Calculated properties

1. a-SiO₂ with an OH site density of 4.1 sites/nm², reaction O-H* + Hf(NEtMe)4 → O-Hf(NEtMe)3* + HNEtMe (Hf(NEtMe)4 = tetrakis(ethylmethylamido)hafnium) at a full inhibitor layer of acetic acid (bound by AcOH + OH* → C2H3O2* + H2O; 3.4 per nm²), 1.45 nm² slab cell, gas phase at 10 Pa: transition-state theory on r2SCAN+rVV10 (remark: not checked against measurements; from a constrained structure, not a true saddle; one patch of a glass that a learned potential made; the slab has a lower form; with estimated vibrations) Arrhenius E_a of the reaction from the adsorbed state at 250 °C 0.52 eV, log10 of the forward prefactor in s⁻¹ at 250 °C, with the adsorbed state as the initial state 13.1, log10 of the first-order rate constant for reaction of the adsorbed species, in s⁻¹, at 250 °C 8.0, log10 of the reverse rate constant in s⁻¹ at 250 °C 4.9, base-10 logarithm of the reactive sticking coefficient, 250 °C -8.1